Simulation summary

LAK on r2SCAN geometries predicts that InP (F-43m) with Al on 3.12% of the In sites (6.1×10²⁰ cm⁻³) (periodic array of neutral dopants, at the undoped r2SCAN+rVV10 lattice, no spin-orbit coupling) (remark: not checked against measurements) has a cell volume times rms matrix element of the dopant potential between conduction states separated by 0.93 Å⁻¹ and lying 0.90 eV from the band edge of 35 eV Å³. BEEF-vdW on rev-vdW-DF2 geometries predicts that an ordered monolayer of the phosphonic acid C4H11O3P (R-PO(OH)2 → RPO3H* + ½ H2, R = butyl) on bare WC(0001), ending in W (4.55 molecules per nm², 1 per cell) (remark: not checked against measurements) has an energy of reaction per attached molecule starting from the unfunctionalised substrate and the gas (negative if downhill) of -2.58 eV and a bare-surface work function Φ0 of 5.09 eV. optB88-vdW//rev-vdW-DF2 gives the reaction SiBr3CH3* → SiBr3* + CH3* on Mo/Si-terminated tetragonal MoSi2(110) (remark: not checked against measurements) a surface reaction energy ΔE, each adsorbate in its own cell of 0.54 eV. rev-vdW-DF2 gives the band of the antisymmetric C-H stretch of CH3 bonded to N (the higher in wavenumber of 2 such; 9 modes per cell) at the reacting site after the step Ti(NMe2)4 → Ti(NMe2)3* + NMe2* on p(2×2)-O on Ru(0001) at a quarter monolayer in hcp hollows (cell covering 1.0 square nanometres) (remark: such values missed their lab check in r2SCAN+rVV10; the product may have lower forms) an intensity-weighted ⟨ν̃_harm⟩ of 2944 1/cm. r2SCAN+rVV10 gives the band of the torsion of OH bonded to Si (mixed with the bend of OH bonded to Hf; the lower in wavenumber of 2 such; one mode per cell) at the reacting site before the step O-Hf(C5H5)(OH)2* + H2O → O-Hf(OH)3* + CpH (earlier: HfCp(NMe2)3 binds at O-H and loses NMe2 as HNMe2, then H2O replaces the grafted group's NMe2 with OH, releasing HNMe2 (twice)) on OH-terminated α-cristobalite SiO2(101) with 4.9 single Si-OH groups per nm² (cell covering 1.6 square nanometres) (remark: less sure, as it couples to atoms that were held) a relative weight of the specified vibration in the band of 54 %. DFT-r2SCAN predicts that a free-standing 1.09 nm thick (112) film of niobium monophosphide (NbP) (I4_1md) (10 atomic layers thick, different top and bottom surfaces, ordered adsorption of H (3.4 atoms/nm²) on the Nb-terminated top only, conduction along [11-1] at 300 K) (remark: not checked against measurements; magnetic here, unlike the bulk, perhaps spuriously; functionals differ widely on its moments) has a Sharvin conductance per unit width of 2.26 G₀/nm, a ballistic conductance per unit cross-sectional area of 0.160 ×10¹⁵ S/m², a ballistic conductance per unit area relative to bulk of 4.53, a conductivity ratio σ/σ_bulk assuming equal, constant relaxation times of 2.50, a ratio of majority-spin to total ballistic conductance of 65 % and a ballistic conductance relative to the clean film along the same crystal direction of 0.758. PBE0-D3(BJ)/SMD//B3LYP-D4 predicts that the HO2⁻-mediated scission of Ti-N in TiF3-NH2 (oxidised-surface cluster model of Ti nitride) in water, without breaking the O-O bond of HO2⁻ (3 additional explicit water molecules, 1 M etchant, pathway in which the metal first binds the incoming group) (remark: this method missed its lab check; the change with temperature is unreliable; the metal has fewer neighbors than in many solids, so may react far more easily than its film; the metal may hold too few waters; ωB97M-V's barriers on metals are below measured ones) has a per-bond log10 TST rate (rate in s⁻¹) for 1 M etchant at T = 80 °C of 7.4. r2SCAN+rVV10 predicts that I/TiN(100) with 5.6 I atoms nm⁻² adsorbed on the originally clean surface (simulation cell with a 0.71 nm² cross-section parallel to the surface) has a number of back bonds broken in the simulation cell of 0. RPBE predicts that Zn_5 cluster on the clean distorted cubic TaN(100) surface (lowest-energy isomer identified, without surface reaction) (remark: the same calculation in r2SCAN+rVV10 missed its lab check; a larger cell may hold a lower, longer shape; a soft, vacancy-free slab, unlike the real crystal) has an energy gain per atom on clustering of isolated adatoms (positive if clustering is favourable) of 0.27 eV, a reaction energy for cluster(N) → cluster(N−1) + isolated adatom, all adsorbed of 0.40 eV, a ΔE per atom relative to bulk metal of 0.32 eV, a binding energy per atom relative to free atoms (positive = bound) of 0.42 eV and a fragmentation energy into adsorbed clusters of 3 and 2 atoms of 0.56 eV. LAK on r2SCAN geometries predicts that P-4m2 GaAlAs2 doped with 1.4×10²¹ cm⁻³ Cd (12.5% of the Ga sites) (ordered alloy, neutral dopants in a periodic supercell, undoped r2SCAN lattice parameters, without SOC) (remark: the same calculation in HSE06 missed its lab check) has a Burstein–Moss shift of the undoped host at the same hole concentration in the rigid-band approximation of 0.330 eV, a rigid-band optical mass of the undoped host at the same hole density of 0.526 m0 and a rigid-band unscreened plasma energy of the pristine host at equal hole density of 1.89 eV. DFT-r2SCAN gives an In atom (bonded to 5 O; to 6 O without the defect; 2.56 Å from the defect) at an O vacancy (charge +2; the missing O was bonded to 1 In, 1 Ga and 2 Zn; nearest metals Zn at 1.9 Å, Zn at 2.2 Å, Ga at 2.4 Å, In at 2.6 Å and Zn at 3.1 Å) in non-crystalline In–Ga–Zn oxide with [In]:[Ga]:[Zn] = 5:1:6 (remark: such values missed their lab check, which had only other elements; a learned potential made the glass; the sign means little, as η is near 1) a quadrupole coupling constant C_Q of ¹¹⁵In of 212 MHz and an asymmetry parameter of the nuclear quadrupole interaction of 0.92. DFT (LDA) predicts that wurtzite AlN with Mg on 37.5% of the cation sites and W on 12.5% of the cation sites (stress-free, one quasi-random Al24Mg18W6N48 cell) (remark: the same calculation in HSE06 missed its lab check) has a calculated Eg (counting any defect levels) of 0.1 eV. PBEsol (partly with r2SCAN force constants) + T-matrix and Boltzmann transport gives a Pt_Zn center in zinc monoxide (ZnO) (q = 0, 2 unpaired spins, Pt displaced off-site, Nd = 1×10²⁰ cm⁻³, averaged over directions) (remark: the same calculation in r2SCAN missed its lab check; leaves out scattering by the defect's spin or reorientation; sensitive to a small gap between the defect's levels) a κL reduction at 300 K of 54 % and a Δ(1/κ) at 300 K of 25 m K/kW. DFT-PBEsol gives Y- and H-doped o-HfO2 (Pca2₁), Y on 3.12% of cation sites and H on 1.56% of anion sites (stress-free, Hf31YO63H SQS supercell, one configuration) (remark: not checked against measurements) an average high-frequency dielectric constant ε∞ of 5.12. DFT-r2SCAN gives zirconium diffusing by the vacancy mechanism in rhodium aluminide (RhAl) (Pm-3m) (Al-site substitutional–vacancy pair, vacancy also on the Al site) (remark: not checked against measurements) an Eb(solute–vacancy), with Eb > 0 for attraction of 0.14 eV. r2SCAN molecular dynamics gives a recoiling Ga atom in GaN (P63mc) (wurtzite structure, bonded to 4 N, 192-atom cell at 0 K, kicked along [0.78 0.11 -0.89 -1], 52° from pointing at a bonded neighbour, on a line that passes 1.1 Å from the Ga atom 4.4 Å ahead) a peak kinetic energy of the most energetic secondary recoil for a primary recoil of 11.9 eV of 1.5 eV, a peak kinetic energy of the most energetic secondary recoil for a primary recoil of 14.3 eV of 1.7 eV, a peak kinetic energy of the most energetic secondary recoil for a primary recoil of 17.2 eV of 1.5 eV, a peak kinetic energy of the most energetic secondary recoil for a primary recoil of 20.6 eV of 1.7 eV, a peak kinetic energy of the most energetic secondary recoil for a primary recoil of 24.8 eV of 3.4 eV and a peak kinetic energy of the most energetic secondary recoil for a primary recoil of 27.1 eV of 4.3 eV. DFT-r2SCAN gives La impurity at the bcc Mo Σ7 (321)[-111] symmetric tilt GB (solute swapped for a Mo atom 2.0 Å from the plane of the boundary, one per 0.93 nm² of boundary area) (remark: this method missed its lab check) a dopant or impurity segregation energy, bulk Mo substitutional site as zero (negative if trapped) of -0.99 eV. DFT-HSE06 predicts that a Mn_i center in ordered Mg0.125Zn0.875Se (F-43m) (ordered alloy) (remark: a lower state may be missing; this method missed its lab check on levels) has a zero-phonon energy for hole capture at a centre of charge +1 of 2.03 eV, a relaxation energy E_rel (hole capture, initial charge +1) of 0.91 eV, a mean energy of the phonons coupled to hole capture by a centre of charge +1 of 20 meV, a lower limit on the Huang–Rhys factor for hole capture by a center of charge +1 of 45.1, a classical barrier for nonradiative hole capture in charge state +1 of 0.34 eV and a luminescence band maximum for radiative capture of a hole by the defect with charge +1 of 1.12 eV. TASK on r2SCAN+rVV10 geometries gives a shorted capacitor of tetragonal (P4mm) PbZr0.5Ti0.5O3 (001) between Ir(001) electrodes (17 cation planes thick, ending in (Zr,Ti)O2, ordered alloy, fcc Ir strained to fit the film, abrupt single-domain model) (remark: the same calculation in r2SCAN+rVV10 missed its lab check; carriers spilled into the film in r2SCAN+rVV10, so barriers and fields reflect a pinned band edge, not the interface; includes any change in the interface's bonding) a change in electron barrier height on polarisation reversal (pointing away from the electrode minus towards it) of 1.46 eV. DFT-HSE06 gives a Cu_Ge center in germanium (Ge) (at the measured lattice, charge -1, spin 1, about C3v symmetry, nucleus: Cu with 4 Ge at 2.31 to 2.35 Å, part of the defect and with the most spin) (remark: the ground state is unsure; probably depends on the cell's size; sensitive to the k-mesh) an integrated spin magnetization in the atom's Voronoi volume of 0.287 electrons, a local s-channel spin population (PAW-sphere projection) of -0.002 electrons, a spin-up minus spin-down p occupation in the atom's PAW sphere of 0.048 electrons and an atomic d spin population ρd (PAW sphere) of 0.107 electrons. DFT-r2SCAN predicts that a Ni_Nb center in niobium disilicide (NbSi2) (P6_222) has a Bader charge on Ni of -0.06 e, a Ni site moment, m(Ni) of 0 μB, a V_rel of -5.7 Å^3, a nearest Ni–Si separation of 2.55 Å and a nearest Ni–Nb separation of 3.24 Å. optB88-vdW//rev-vdW-DF2 gives cyclo[CH2CH2CHCHCH]* on D0₂₃-ZrAl3(110), Al termination (remark: the same calculation in rev-vdW-DF2 missed its lab check) a formation energy relative to CH4(g) and H2(g) of 4.20 eV. DFT-r2SCAN predicts that a Si_Al center in sapphire (aluminum(III) oxide) (spin magnetic moments of 0 and 1 μB in charge states -1 and -2, respectively) (remark: it has rearranged away from the named sites; this method missed its lab check) has a transition level ε(-1/-2) measured from the VBM of 6.87 eV and a transition level ε(-1/-2) measured down from the CBM of 0.28 eV. LDA on r2SCAN+rVV10 geometries gives an MFM capacitor at 0 V (ferroelectric: tetragonal P4mm BaTiO3 (001), both electrodes: Pt (001)) (BaO-terminated, 25 cation planes, fcc-Pt electrodes strained to the film, abrupt single domain) (remark: the same calculation in r2SCAN+rVV10 missed its lab check; includes any change in the interface's bonding) a change in electron barrier height on polarisation reversal (pointing away from the electrode minus towards it) of -0.39 eV.